DFT results

According to r²SCAN+rVV10, Ru3Ni3Ge2Si2 (Cm) has a volume of 13.6 Å³/atom. At the DFT (PBEsol) level, K2CdGe (Cmcm) (P = 2 GPa) shows a volume of 29.8 Å³/atom.